| Crystal | Space group | Case | measured | Theory | Result |
|---|---|---|---|---|---|
| 15R-zinc sulfide | - | under 9 GPa pressure | ZnS (phase not stated) at ambient pressure: band gap 3.67 eV (bulk) | optB88-vdW | calculated energy band gap 2.59 eV |
| Rh4 Sc1 Y3 | Im-3m, #229 | fixed Y<sub>3</sub>ScCu<sub>4</sub> cell | - | r2SCAN+SOC | DOS near E<sub>F</sub> (about ±0.2 eV) 0.445 states/eV per atom |
| La1 Lu2 O6 Y1 | Pm, #6 | +2% strain applied along the [100] axis | - | r2SCAN meta-GGA | average volume per atom 14.1 Å³ per atom |
| Ba2 Mo1 Ni1 S6 | Fm-3m, #225 | - | - | GGA-PBEsol | enthalpy of formation -1.03 eV/atom |